According to r²SCAN on HSE06 geometries, a Cuᵢ-S_O pair in monoclinic hafnium(IV) oxide (space group P2₁/c) (charge 0, spin 1/2, on the O site with 3 Hf at a mean 2.08 Å, about C1 symmetry, nucleus: Cu with 2 O at 1.98 to 2.31 Å, 1 S at 2.20 Å and 4 Hf at 2.65 to 2.84 Å, part of the defect and with the most spin) (remark: this charge is never the stable one) has a site spin magnetisation (Voronoi-cell integration) of 0.278 electrons. According to DFT-HSE06, a F_C-As_Si pair in 4H-carborundum (4H polytype, charge +1, spin 1/2, on the hexagonal site of Si and the quasi-cubic site of C, about C1 symmetry, nucleus: Si with 3 C at 1.86 to 1.88 Å, with the most spin) has a site spin magnetisation (Voronoi-cell integration) of 0.437 electrons, a l = 0 projected spin population in the atom's PAW sphere of 0.047 electrons and a p contribution to the site's PAW-sphere spin magnetisation of 0.183 electrons.